Within PET-OMat-S (machine-learned potential), MgLiSeH in R-3m, no. 166 is found to have a Voigt–Reuss–Hill shear modulus of 10.13 GPa, a Young's modulus E in the Hill approximation of 27.11 GPa, an elastic tensor component C11 of 49.28 GPa, an elastic tensor component C12 of 31.51 GPa, an elastic tensor component C13 of 15.85 GPa and an elastic tensor component C33 of 35.69 GPa.

ScHfIrCo in F-43m was studied in GGA-PBEsol, where its elastic tensor component C12 equals 137.8 GPa, its elastic tensor component C44 equals 77.23 GPa, its maximum local spin moment equals 0.886 Bohr magnetons, its magnetocrystalline anisotropy energy (positive for an easy axis) equals 0.000 meV per atom, its MCA energy density (+ easy axis, − easy plane) equals 0.000 MJ/m³ and its orbital moment m_orb of the most strongly magnetic element equals 0.044 Bohr magnetons.